DFT results

- 1T-PdTe2, under an applied pressure of 4 GPa: DFT (PBEsol) (remark: without LO-TO splitting) maximum zone-center phonon frequency (no LO-TO splitting) 191 1/cm
- Co-Pd compound Co2Pd (P-3m1), -3% equibiaxial strain in (0001): r2SCAN meta-GGA (remark: without LO-TO splitting) maximum zone-center phonon frequency (no LO-TO splitting) 289 1/cm
- Cu2CN2 (I4/mmm): vdW-DF-cx (remark: without LO-TO splitting) maximum zone-center phonon frequency (no LO-TO splitting) 1946 1/cm
- Ti5C2N3 (C2/m): GFN1-xTB (tight binding) (remark: without LO-TO splitting) maximum zone-center phonon frequency (no LO-TO splitting) 569 1/cm
- SnGe2SiO8 (C2/m): rigid-ion Morse (force field) (remark: without LO-TO splitting) maximum zone-center phonon frequency (no LO-TO splitting) 961 1/cm
- Zr4Bi5P3 (zirconium bismuth phosphide) (Pm): PET-OMat-S (machine-learned potential) (remark: without LO-TO splitting) maximum zone-center phonon frequency (no LO-TO splitting) 336 1/cm
- Ti3InN4 (Pm-3m): MACE-MPA-0 (machine-learned potential) (remark: without LO-TO splitting) maximum zone-center phonon frequency (no LO-TO splitting) 571 1/cm
- GeSiC2 (R3m): DFT (PBEsol) (remark: without LO-TO splitting) maximum zone-center phonon frequency (no LO-TO splitting) 809 1/cm
- AlGa2BN4 (Pm): SevenNet-l3i5 (machine-learned potential) (remark: without LO-TO splitting) maximum zone-center phonon frequency (no LO-TO splitting) 882 1/cm
- W3Ti4MoSi8 (tungsten titanium molybdenum silicide) (Pm): SevenNet-l3i5 (machine-learned potential) (remark: without LO-TO splitting) maximum zone-center phonon frequency (no LO-TO splitting) 462 1/cm
- LiBr2F (P4/mmm): WC (remark: without LO-TO splitting) maximum zone-center phonon frequency (no LO-TO splitting) 272 1/cm
- GaInNSb (P3m1): PET-OMat-S (machine-learned potential) (remark: without LO-TO splitting) maximum zone-center phonon frequency (no LO-TO splitting) 496 1/cm
- YScAlN3 (yttrium scandium aluminum nitride) (Imm2): DFT (PBE) (remark: without LO-TO splitting) maximum zone-center phonon frequency (no LO-TO splitting) 590 1/cm
- Hf2CrCN2 (I4/mmm): MACE-MPA-0 (machine-learned potential) (remark: not the ground state; without LO-TO splitting) maximum zone-center phonon frequency (no LO-TO splitting) 556 1/cm
- CaFeCoP2 (calcium iron cobalt phosphide) (I-4m2): PET-OMat-S (machine-learned potential) (remark: without LO-TO splitting) maximum zone-center phonon frequency (no LO-TO splitting) 390 1/cm
- CdZnSe2 (P3m1): DFT (PBEsol) (remark: without LO-TO splitting) maximum zone-center phonon frequency (no LO-TO splitting) 210 1/cm